DFT results

Formula	Space group	Case	Method	Remark	Result
PtCu2	No. 12	+1% (001) biaxial strain	PET-MAD-S 1.6 (machine-learned potential)	-	energy relative to the unstrained cell 2.185 meV/atom; mean in-plane stress, positive in tension 2.728 GPa
A15 Ti3Ir	-	uniaxial strain ∥ [111]: -1.6%	PET-MAD-S 1.6 (machine-learned potential)	-	energy relative to the unstrained cell 1.664 meV/atom; uniaxial stress, positive in tension -2.054 GPa
SrPbTiSnO6	No. 160	ε = +1.5% along [0001], all other strain components zero	GGA-PBE	-	energy relative to the unstrained cell 1.824 meV/atom; uniaxial stress, positive in tension 3.319 GPa
InGaScAlO6	No. 146	ε = +1% along [0001], all other strain components zero	CHGNet 0.3.0 (machine-learned potential)	-	energy relative to the unstrained cell 0.724 meV/atom; uniaxial stress, positive in tension 2.113 GPa
TiMo5	No. 123	uniaxial strain ∥ [100]: -1%	CHGNet 0.3.0 (machine-learned potential)	-	energy relative to the unstrained cell 0.713 meV/atom; uniaxial stress, positive in tension -1.457 GPa
ordered InP0.75As0.25	No. 38	applied [100]–[001] shear of +4.5%	PET-OMat-S+D3(BJ) (machine-learned potential)	-	energy relative to the unstrained cell 6.740 meV/atom; shear stress 1.813 GPa
In4AlGaSb6	P3m1	-0.8% biaxial strain in the (0001) plane	GGA-PBE	doubtful	energy relative to the unstrained cell 1.226 meV/atom
zinc-blende BeS	No. 216	uniaxial strain ∥ [001]: +1.5%	GGA-PBEsol	-	energy relative to the unstrained cell 1.201 meV/atom; uniaxial stress, positive in tension 1.861 GPa
KLuS2	No. 166	-1.5% (10-10) biaxial strain	GGA-PBEsol	-	energy relative to the unstrained cell 3.532 meV/atom; mean in-plane stress, positive in tension -1.611 GPa
InGaAlSb3	Imm2	+1% biaxial strain in the (100) plane	GGA-PBEsol	-	energy relative to the unstrained cell 1.847 meV/atom; mean in-plane stress, positive in tension 0.981 GPa
2H-WSe2	No. 194	uniaxial strain ∥ [1-100]: +1.6%	GFN1-xTB (tight binding)	-	energy relative to the unstrained cell 2.577 meV/atom; uniaxial stress, positive in tension 2.676 GPa
Nowotny–Juza LiZnN	-	+1.6% (110) biaxial strain	PW91	-	energy relative to the unstrained cell 3.650 meV/atom; mean in-plane stress, positive in tension 3.681 GPa